r2SCAN predicts that the (001) surface of CuSn2 in Pnma (17.6 Å film) has a nearest-neighbor distance averaged over all atoms of 2.686 angstrom, a slab thickness d between the centres of the outermost atoms of 15.97 angstrom and a minimum atomic pair distance r_min of 2.568 angstrom.
PBEsol gives CaZnO2 in P3121 a bulk modulus of 111 GPa.
r2SCAN predicts that the (010) face of InGa3PSb3 in P1 (8.5-Å-thick slab) has a surface energy per unit area of 0.47 J m⁻².
HSE12 predicts that the (010) face of Ga2AlAsSe3 in Cm (9.7-Å-thick slab) (remark: doubtful: the cell's symmetry or starting geometry may have kept it from a lower structure) has a theoretical E_g of 2.22 eV.
r2SCAN predicts that the (110) face of W2PtPd3 in Pmm2 (4.5-Å-thick slab) has a work function Φ of 5.01 eV.
PBEsol predicts that the (110) face of Ta2Nb2CrN5 in I4mm (6.5-Å-thick slab) (remark: not the ground state) has a net magnetic moment μ of 0.26 μB/atom.
PBEsol predicts that Mn4Co8SnPb3 in Pm-3m has a net magnetic moment μ of 1.27 μB/atom.
PBEsol+DMFT predicts that a neutral tin self-interstitial in ZrTi2SnS8 in P2/m (calculated in a cell of 24 atoms) has a long-time d-shell moment in the paramagnet (maximum over sites) of 0.248 Bohr magnetons and an instantaneous d-shell moment (maximum over sites) of 1.479 Bohr magnetons.